When CuP2 (Pna21) is calculated with r2SCAN, the optical reflectivity R at 450 nm is 27 %, the optical reflectivity R at 550 nm is 30 %, the optical reflectivity R at 633 nm is 42 % and the optical reflectivity R at 650 nm is 43 %. We ran r2SCAN on intermetallic TiMo (#59) and found that its optical reflectivity R at 450 nm is 56 %, its optical reflectivity R at 550 nm is 59 %, its optical reflectivity R at 633 nm is 60 % and its optical reflectivity R at 650 nm is 62 %. When the lanthanum iridium palladium germanide La2Ir3PdGe4 (#115) is calculated with r2SCAN, the optical reflectivity R at 450 nm is 40 %, the optical reflectivity R at 550 nm is 45 %, the optical reflectivity R at 633 nm is 50 % and the optical reflectivity R at 650 nm is 52 %. We ran r2SCAN on intermetallic Zr2PtAl3 (#166) and found that its optical reflectivity R at 450 nm is 47 %, its optical reflectivity R at 550 nm is 55 %, its optical reflectivity R at 633 nm is 54 % and its optical reflectivity R at 650 nm is 56 %. When intermetallic MgFeRh (#129) is calculated with r2SCAN, the optical reflectivity R at 450 nm is 56 %, the optical reflectivity R at 550 nm is 54 %, the optical reflectivity R at 633 nm is 57 % and the optical reflectivity R at 650 nm is 57 %. When CuAsSe (#62) is calculated with r2SCAN, the optical reflectivity R at 450 nm is 38 %, the optical reflectivity R at 550 nm is 40 %, the optical reflectivity R at 633 nm is 39 % and the optical reflectivity R at 650 nm is 38 %. When Y4PtGe8 (Pmm2) is calculated with r2SCAN, the optical reflectivity R at 450 nm is 49 %, the optical reflectivity R at 550 nm is 51 %, the optical reflectivity R at 633 nm is 50 % and the optical reflectivity R at 650 nm is 50 %. When intermetallic NiGa2Al6 (#71) is calculated with r2SCAN, the optical reflectivity R at 450 nm is 72 %, the optical reflectivity R at 550 nm is 62 %, the optical reflectivity R at 633 nm is 53 % and the optical reflectivity R at 650 nm is 51 %. When intermetallic ScZr2Ni (#63) is calculated with r2SCAN, the optical reflectivity R at 450 nm is 56 %, the optical reflectivity R at 550 nm is 61 %, the optical reflectivity R at 633 nm is 59 % and the optical reflectivity R at 650 nm is 60 %. We ran r2SCAN on intermetallic BaMgZn2 (#62) and found that its optical reflectivity R at 450 nm is 61 %, its optical reflectivity R at 550 nm is 61 %, its optical reflectivity R at 633 nm is 63 % and its optical reflectivity R at 650 nm is 64 %. When AgSn2SbTe4 (#10) is calculated with r²SCAN+rVV10, the optical reflectivity R at 450 nm is 66 %, the optical reflectivity R at 550 nm is 61 %, the optical reflectivity R at 633 nm is 67 % and the optical reflectivity R at 650 nm is 68 %. When BaOs2Si2 (Fddd) is calculated with r2SCAN, the optical reflectivity R at 450 nm is 44 %, the optical reflectivity R at 550 nm is 41 %, the optical reflectivity R at 633 nm is 39 % and the optical reflectivity R at 650 nm is 38 %. We ran r2SCAN on intermetallic La2Ru2In (#15) and found that its optical reflectivity R at 450 nm is 55 %, its optical reflectivity R at 550 nm is 55 %, its optical reflectivity R at 633 nm is 54 % and its optical reflectivity R at 650 nm is 54 %. We ran r2SCAN on Ho6Mn23 (Fm-3m) and found that its optical reflectivity R at 450 nm is 45 %, its optical reflectivity R at 550 nm is 53 %, its optical reflectivity R at 633 nm is 55 % and its optical reflectivity R at 650 nm is 55 %. When intermetallic PdAu5Zn2 (#55) is calculated with r2SCAN, the optical reflectivity R at 450 nm is 51 %, the optical reflectivity R at 550 nm is 60 %, the optical reflectivity R at 633 nm is 68 % and the optical reflectivity R at 650 nm is 69 %. We ran r2SCAN on the calcium rhodium zinc germanide Ca2Rh4ZnGe3 (#115) and found that its optical reflectivity R at 450 nm is 53 %, its optical reflectivity R at 550 nm is 57 %, its optical reflectivity R at 633 nm is 60 % and its optical reflectivity R at 650 nm is 60 %.